DFT results

Q: What does PET-MAD-S 1.6 (machine-learned potential) give for Zr₃HfSiC₂ (Cmcm)?
A: The aggregate shear-wave velocity V_S is 3.741 km s⁻¹ and the Debye temperature from elastic constants is 489.7 K.

Q: What does DFT-r2SCAN give for Co₈P₈Te₅Se₃ (P1)?
A: The aggregate shear-wave velocity V_S is 3.841 km s⁻¹ and the Debye temperature from elastic constants is 498.8 K.

Task: estimate the MACE-MPA-0 (machine-learned potential) result for MoSiGe (P3212).
Answer: aggregate shear-wave velocity V_S 4.073 km s⁻¹ and Debye temperature from elastic constants 553.4 K

Q: What does DFT-r2SCAN give for the Ag-In-Sn compound Ag₇InSn₂ (C2/m)?
A: The aggregate shear-wave velocity V_S is 1.442 km s⁻¹ and the Debye temperature from elastic constants is 181.2 K.

Task: estimate the MACE-MPA-0 (machine-learned potential) result for AlAuSeS (Cm).
Answer: aggregate shear-wave velocity V_S 1.883 km s⁻¹ and Debye temperature from elastic constants 226.5 K

Q: What does DFT-PBEsol give for Cs₂BaI₄ (cesium barium iodide) (C2/m)?
A: The aggregate shear-wave velocity V_S is 1.054 km s⁻¹ and the Debye temperature from elastic constants is 94.88 K.

Task: estimate the DFT-HSE06 result for Al₃GaP₂As₂ (Amm2).
Answer: aggregate shear-wave velocity V_S 3.741 km s⁻¹ and Debye temperature from elastic constants 443.6 K

Q: What does MACE-MPA-0 (machine-learned potential) give for NbTa₃Pb₂Ba₂O₁₂ (I4mm)?
A: The aggregate shear-wave velocity V_S is 2.635 km s⁻¹ and the Debye temperature from elastic constants is 364.9 K.